SevenNet-0 (machine-learned potential) run on tetragonal CoCu5Al (I4mm, #107) finished: polycrystalline shear modulus in the Voigt-Reuss-Hill approximation = 43.99 GPa, VRH Young's modulus = 120.5 GPa, single-crystal elastic constant C11 = 217.9 GPa, single-crystal elastic constant C12 = 107.4 GPa, single-crystal elastic constant C13 = 139.3 GPa, single-crystal elastic constant C33 = 183.4 GPa
SevenNet-l3i5+D3(BJ) (machine-learned potential) run on Al2S2Se (C2/m) finished: polycrystalline shear modulus in the Voigt-Reuss-Hill approximation = 18.77 GPa, VRH Young's modulus = 47.01 GPa, Poisson's ratio (Voigt–Reuss–Hill average) = 0.252
PET-OMat-S (machine-learned potential) run on Rh8Pd (I4/mmm) finished: polycrystalline shear modulus in the Voigt-Reuss-Hill approximation = 126.8 GPa, VRH Young's modulus = 322.3 GPa, single-crystal elastic constant C11 = 415.3 GPa, single-crystal elastic constant C12 = 117.2 GPa, single-crystal elastic constant C13 = 168.7 GPa, single-crystal elastic constant C33 = 366.2 GPa
PET-OMat-S (machine-learned potential) run on triclinic Ga2Al2TeSe5 (P1, #1) finished: polycrystalline shear modulus in the Voigt-Reuss-Hill approximation = 19.38 GPa, VRH Young's modulus = 47.01 GPa, max. Γ phonon freq. (computed cell) = 380.9 cm-1, ΔE_mix vs. Cc GaAlTe3 and Cc GaAlSe3 = 11.12 meV/atom, Poisson's ratio (Voigt–Reuss–Hill average) = 0.213, aggregate compressional wave velocity VP = 3.480 km/s
r2SCAN meta-GGA run on Rb4Li4SeSTe2 (I4mm) finished: polycrystalline shear modulus in the Voigt-Reuss-Hill approximation = 12.71 GPa, VRH Young's modulus = 31.94 GPa, max. Γ phonon freq. (computed cell) = 373.8 cm-1, ΔE_mix vs. P4mm Rb2Li2SeTe and P4mm Rb2Li2STe = -0.169 meV/atom, Poisson's ratio (Voigt–Reuss–Hill average) = 0.256, aggregate compressional wave velocity VP = 3.314 km/s
MACE-MPA-0 (machine-learned potential) run on monoclinic AgAsO2 (C2, #5) finished: polycrystalline shear modulus in the Voigt-Reuss-Hill approximation = 10.99 GPa, VRH Young's modulus = 27.40 GPa, Poisson's ratio (Voigt–Reuss–Hill average) = 0.246, aggregate compressional wave velocity VP = 2.583 km/s, aggregate shear-wave velocity VS = 1.498 km/s, Debye temperature from elastic constants = 188.2 K
PET-OMat-S (machine-learned potential) run on tetragonal Rh2NiInB (P4/mmm, #123) finished: polycrystalline shear modulus in the Voigt-Reuss-Hill approximation = 76.94 GPa, VRH Young's modulus = 202.0 GPa, single-crystal elastic constant C11 = 344.4 GPa, single-crystal elastic constant C12 = 111.3 GPa, single-crystal elastic constant C13 = 102.0 GPa, single-crystal elastic constant C33 = 303.0 GPa
SevenNet-0 (machine-learned potential) run on ilmenite-type lithium niobate finished: polycrystalline shear modulus in the Voigt-Reuss-Hill approximation = 31.10 GPa, VRH Young's modulus = 82.08 GPa, single-crystal elastic constant C11 = 158.8 GPa, single-crystal elastic constant C12 = 78.15 GPa, single-crystal elastic constant C13 = 27.68 GPa, single-crystal elastic constant C33 = 119.4 GPa; vs experimental value: LiNbO3 (R3c): shear modulus 68 GPa, Young's modulus 170 GPa
PET-OMat-S (machine-learned potential) run on monoclinic Ga4AlN3P2 (C2, #5) finished: polycrystalline shear modulus in the Voigt-Reuss-Hill approximation = 73.82 GPa, VRH Young's modulus = 183.0 GPa, Poisson's ratio (Voigt–Reuss–Hill average) = 0.239, empirical-model Hv = 11.15 GPa, aggregate compressional wave velocity VP = 6.828 km/s, aggregate shear-wave velocity VS = 3.997 km/s
SevenNet-0 (machine-learned potential) run on WPt3Ni (C2/c) finished: polycrystalline shear modulus in the Voigt-Reuss-Hill approximation = 55.69 GPa, VRH Young's modulus = 155.2 GPa, Poisson's ratio (Voigt–Reuss–Hill average) = 0.393, aggregate compressional wave velocity VP = 4.113 km/s, aggregate shear-wave velocity VS = 1.726 km/s, Debye temperature from elastic constants = 237.2 K
PET-OMAD-S (machine-learned potential) run on Sc3Rh2Al (P4/mmm) finished: polycrystalline shear modulus in the Voigt-Reuss-Hill approximation = 36.40 GPa, VRH Young's modulus = 98.32 GPa, single-crystal elastic constant C11 = 134.7 GPa, single-crystal elastic constant C12 = 114.1 GPa, single-crystal elastic constant C13 = 89.20 GPa, single-crystal elastic constant C33 = 136.0 GPa
PET-OMat-S (machine-learned potential) run on orthorhombic Sr2MgBiP (Cmc21, #36) finished: polycrystalline shear modulus in the Voigt-Reuss-Hill approximation = 22.63 GPa, VRH Young's modulus = 55.78 GPa, max. Γ phonon freq. (computed cell) = 264.0 cm-1, ΔE_mix vs. Cmc21 Sr2MgBi2 and Cmc21 Sr2MgP2 = 11.85 meV/atom, Poisson's ratio (Voigt–Reuss–Hill average) = 0.232, aggregate compressional wave velocity VP = 3.743 km/s
PET-OMat-S (machine-learned potential) run on monoclinic Ta4Mn5NbNi2 (C2/m, #12) finished: polycrystalline shear modulus in the Voigt-Reuss-Hill approximation = 77.70 GPa, VRH Young's modulus = 207.7 GPa, max. Γ phonon freq. (computed cell) = 366.3 cm-1, ΔE_mix vs. R-3m Ta2Nb3Ni and R-3m Ta2Mn3Ni = 24.69 meV/atom, Poisson's ratio (Voigt–Reuss–Hill average) = 0.336, aggregate compressional wave velocity VP = 5.082 km/s
PET-OMAD-S (machine-learned potential) run on monoclinic Ba2ZnNAs (P21/m, #11) finished: polycrystalline shear modulus in the Voigt-Reuss-Hill approximation = 25.18 GPa, VRH Young's modulus = 63.65 GPa, Poisson's ratio (Voigt–Reuss–Hill average) = 0.264, aggregate compressional wave velocity VP = 3.742 km/s, aggregate shear-wave velocity VS = 2.119 km/s, Debye temperature from elastic constants = 238.6 K
PET-OMat-S (machine-learned potential) run on Nb5Ru3 (Cmmm) finished: polycrystalline shear modulus in the Voigt-Reuss-Hill approximation = 78.45 GPa, VRH Young's modulus = 209.7 GPa, max. Γ phonon freq. (computed cell) = 242.7 cm-1, Poisson's ratio (Voigt–Reuss–Hill average) = 0.336, aggregate compressional wave velocity VP = 5.748 km/s, aggregate shear-wave velocity VS = 2.854 km/s
MACE-MPA-0+D3(BJ) (machine-learned potential) run on InAl2Ga2Sb5 (Imm2) finished: polycrystalline shear modulus in the Voigt-Reuss-Hill approximation = 23.81 GPa, VRH Young's modulus = 62.33 GPa, max. Γ phonon freq. (computed cell) = 301.0 cm-1, ΔE_mix vs. Imm2 InAl4Sb5 and Imm2 InGa4Sb5 = -0.766 meV/atom, Poisson's ratio (Voigt–Reuss–Hill average) = 0.309, empirical-model Hv = 3.596 GPa
HSE06 hybrid DFT run on tetragonal MgTe (magnesium telluride) (P42/mnm, #136) (remark: doubtful: the cell is unstable against strain in DFT) finished: polycrystalline shear modulus in the Voigt-Reuss-Hill approximation = 6.12 GPa, VRH Young's modulus = 17.32 GPa, single-crystal elastic constant C11 = 34.04 GPa, single-crystal elastic constant C12 = 32.57 GPa, single-crystal elastic constant C13 = 29.01 GPa, single-crystal elastic constant C33 = 61.90 GPa
PET-MAD-S 1.6 (machine-learned potential) run on trigonal Pt7Au2 (P-31m, #162) finished: polycrystalline shear modulus in the Voigt-Reuss-Hill approximation = 35.45 GPa, VRH Young's modulus = 100.4 GPa, single-crystal elastic constant C11 = 264.5 GPa, single-crystal elastic constant C12 = 180.0 GPa, single-crystal elastic constant C13 = 166.1 GPa, single-crystal elastic constant C33 = 244.2 GPa
r2SCAN meta-GGA run on Na2Pb2S3 (C2/m) finished: polycrystalline shear modulus in the Voigt-Reuss-Hill approximation = 14.14 GPa, VRH Young's modulus = 35.61 GPa, Poisson's ratio (Voigt–Reuss–Hill average) = 0.259, aggregate compressional wave velocity VP = 3.077 km/s, aggregate shear-wave velocity VS = 1.754 km/s, Debye temperature from elastic constants = 189.5 K
SevenNet-l3i5 (machine-learned potential) run on monoclinic Ba4GeTeIBr (P2/m, #10) finished: polycrystalline shear modulus in the Voigt-Reuss-Hill approximation = 8.66 GPa, VRH Young's modulus = 22.51 GPa, max. Γ phonon freq. (computed cell) = 104.3 cm-1, ΔE_mix vs. P2/m Ba4GeTeI2 and P2/m Ba4GeTeBr2 = -2.874 meV/atom, Poisson's ratio (Voigt–Reuss–Hill average) = 0.300, aggregate compressional wave velocity VP = 2.579 km/s
SevenNet-0 (machine-learned potential) run on orthorhombic Zr2NbCo4Ge4 (Imm2, #44) finished: polycrystalline shear modulus in the Voigt-Reuss-Hill approximation = 43.96 GPa, VRH Young's modulus = 120.4 GPa, max. Γ phonon freq. (computed cell) = 267.9 cm-1, ΔE_mix vs. Immm Nb3Co4Ge4 and Immm Zr3Co4Ge4 = -11.29 meV/atom, Poisson's ratio (Voigt–Reuss–Hill average) = 0.370, aggregate compressional wave velocity VP = 5.121 km/s
MACE-MPA-0 (machine-learned potential) run on monoclinic AgAuTa2S6 (C2/m, #12) finished: polycrystalline shear modulus in the Voigt-Reuss-Hill approximation = 27.70 GPa, VRH Young's modulus = 74.45 GPa, max. Γ phonon freq. (computed cell) = 367.1 cm-1, ΔE_mix vs. Cmcm AgTaS3 and Cmcm AuTaS3 = -8.599 meV/atom, Poisson's ratio (Voigt–Reuss–Hill average) = 0.344, aggregate compressional wave velocity VP = 3.937 km/s
MACE-MPA-0 (machine-learned potential) run on rhombohedral SrMg2Au4Al (R-3m, #166) finished: polycrystalline shear modulus in the Voigt-Reuss-Hill approximation = 20.48 GPa, VRH Young's modulus = 54.42 GPa, single-crystal elastic constant C11 = 101.7 GPa, single-crystal elastic constant C12 = 48.83 GPa, single-crystal elastic constant C13 = 40.75 GPa, single-crystal elastic constant C33 = 50.70 GPa
PET-OMat-S (machine-learned potential) run on tetragonal Zr4NiGe (I422, #97) finished: polycrystalline shear modulus in the Voigt-Reuss-Hill approximation = 34.07 GPa, VRH Young's modulus = 92.31 GPa, single-crystal elastic constant C11 = 153.7 GPa, single-crystal elastic constant C12 = 95.44 GPa, single-crystal elastic constant C13 = 81.36 GPa, single-crystal elastic constant C33 = 135.2 GPa